Task: estimate the r2SCAN+rVV10 shifted to the HSE06 gap result for C12H24CaCl2N6O7 (space group C2, No. 5).
Answer: direct absorption onset at α = 1 μm⁻¹ 5.85 eV, theoretical blueshift of the absorption onset from the bandgap 0.05 eV, direct absorption onset at α = 10 μm⁻¹ 5.85 eV, direct absorption coefficient at 589 nm 0.00 per μm and ideal solar cell efficiency for a 0.5 μm thick absorber with direct absorption only 0.0 %

Task: estimate the r2SCAN+rVV10 result for CeAg3I8 (space group R-3m, No. 166).
Answer: net magnetic moment μ 0.08 Bohr magnetons per atom

Task: estimate the r²SCAN result for W5RhIr6 (space group Immm, No. 71).
Answer: Bader partial charge averaged over W sites 0.98 e, Bader partial charge averaged over Rh sites -0.19 e and Bader partial charge averaged over Ir sites -0.78 e

Task: estimate the r2SCAN+rVV10 result for MnAsTe4 (space group P2/m, No. 10).
Answer: incompressibility 32 GPa

Q: What does r2SCAN+rVV10 give for In6I5Br (space group C2/m, No. 12)?
A: The electron occupation of the 5s subshell per indium atom is 1.9, the occupied In 5s band centre relative to the VBM is -3.40 eV, the electron occupation of the 5p subshell per indium atom is 1.0, the electron occupation of the 5p subshell per iodine atom is 5.2, the occupied I 5p band centre relative to the VBM is -2.73 eV and the electron occupation of the 4p subshell per bromine atom is 5.3.

Task: estimate the HSE result for SrAgSb (space group P63/mmc, No. 194).
Answer: theoretical direct band gap 0.96 eV, theoretical Eg^SOC 0.25 eV and theoretical minimum direct band gap with spin-orbit coupling 0.78 eV

Q: What does r²SCAN give for MgW4Ir5 (space group P4/mmm)?
A: The shear modulus of elasticity is 169 GPa, the Young's modulus is 423 GPa, the Poisson ratio is 0.25, the volumetric mass density is 19.2 g cm⁻³, the bulk modulus (K) is 284 GPa and the elastic anisotropy (universal index) is 0.62.

Task: estimate the r²SCAN result for Sc2ZrNi4Ge4 (space group Immm) (remark: metallic, and in good metals electrons carry most of the heat).
Answer: K/μ 1.64, longitudinal wave velocity 6.12 km s⁻¹, transverse sound velocity 3.55 km s⁻¹, average sound velocity 3.94 km s⁻¹, characteristic Debye temperature Θ 477 K and minimum lattice thermal conductivity κ_min 1.2 W/mK

Q: What does r²SCAN give for NaTiVO5 (space group C2/c, No. 15)?
A: The energy above hull (E_hull) is 5 meV/atom, the cohesive energy is 5.89 eV/atom and the volumetric mass density is 3.38 g cm⁻³.

Q: What does HSE give for Bi2TeO6 (space group P21/c, No. 14)?
A: The theoretical direct band gap is 5.03 eV, the theoretical Eg^SOC is 4.47 eV and the theoretical minimum direct band gap with spin-orbit coupling is 4.59 eV.

Q: What does r²SCAN give for Sr6Zn5Ga (space group Cmmm, No. 65)?
A: The average volume of strontium atoms by Bader partitioning is 21.9 Å^3, the average volume of zinc atoms by Bader partitioning is 36.1 Å^3 and the average volume of gallium atoms by Bader partitioning is 39.7 Å^3.

Q: What does r2SCAN+rVV10 give for Fr2TeBr4Cl2 (space group I4/mmm, No. 139)?
A: The mn* parallel to the (001) plane is 0.43 m_0 and the effective electron mass in the c direction is 0.85 m_0.

Task: estimate the r2SCAN+rVV10 result for C16H20O3 (space group P-1, No. 2).
Answer: Bader partial charge averaged over C sites 0.14 e, Bader partial charge averaged over H sites 0.06 e and Bader partial charge averaged over O sites -1.18 e

Task: estimate the r2SCAN+U result for sarcopside-type Co3(PO4)2 (space group P21/c).
Answer: electron effective mass at 15° from the c axis 8.9 m_0 and electron effective mass at 15° from the normal to the bc plane 14 m_0

Task: estimate the r2SCAN+rVV10 result for C26H28Cl2N4O2RuS2 (space group C2, No. 5).
Answer: average volume of chlorine atoms by Bader partitioning 31.5 Å^3

Q: What does r²SCAN give for Zr5Bi (space group Cmmm, No. 65)?
A: The electron occupation of the 4d subshell per zirconium atom is 3.1, the occupied Zr 4d band centre relative to EF is -1.43 eV, the electron occupation of the 6s subshell per bismuth atom is 1.6, the occupied Bi 6s band centre relative to EF is -11.87 eV, the electron occupation of the 6p subshell per bismuth atom is 3.6 and the occupied Bi 6p band centre relative to EF is -3.74 eV.

Task: estimate the r2SCAN+U result for CaLaFeCrO6 (space group Pc, No. 7).
Answer: average volume of calcium atoms by Bader partitioning 11.5 Å^3, average volume of lanthanum atoms by Bader partitioning 16.9 Å^3, average volume of iron atoms by Bader partitioning 7.2 Å^3, average volume of chromium atoms by Bader partitioning 6.7 Å^3 and average volume of oxygen atoms by Bader partitioning 11.9 Å^3

Q: What does r²SCAN give for Sr6Au5Bi (space group Cmmm)?
A: The heat of formation is -0.81 eV/atom.

Q: What does r²SCAN give for ZnZr6N4 (space group Cmcm) (remark: metallic, and in good metals electrons carry most of the heat)?
A: The K/μ is 1.77, the longitudinal wave velocity is 6.94 km s⁻¹, the transverse sound velocity is 3.94 km s⁻¹, the average sound velocity is 4.38 km s⁻¹, the characteristic Debye temperature Θ is 537 K and the minimum lattice thermal conductivity κ_min is 1.4 W/mK.

Q: What does r2SCAN+rVV10 give for CrNb2S6 (space group C2/m, No. 12)?
A: The modulus of the niobium nuclear quadrupole coupling e²Qq/h is 47.3 MHz and the highest nuclear quadrupole resonance frequency of niobium is 7.84 MHz.

Task: estimate the r²SCAN result for NbW3 (space group Fm-3m, No. 225).
Answer: average volume of niobium atoms by Bader partitioning 13.5 Å^3 and average volume of tungsten atoms by Bader partitioning 17.3 Å^3

Q: What does r2SCAN+U give for FeAs2O4 (space group P42/mbc, No. 135)?
A: The antiferromagnetic transition temperature is 42 K, the mean-field critical temperature is 125 K, the θCW is -145 K, the bandwidth of the spin-wave dispersion is 17 meV, the max. magnon speed is 7.1 km s⁻¹ and the slowest magnon speed is 2.9 km s⁻¹.

Q: What does HSE give for AgClF (space group C2/c, No. 15)?
A: The theoretical band-gap energy is 1.65 eV.

Q: What does r²SCAN give for KAg2GeF8 (space group P-1, No. 2)?
A: The hole effective mass at 14° from [01−1] is 19 m_0 and the hole effective mass at 19° from [011] is 29 m_0.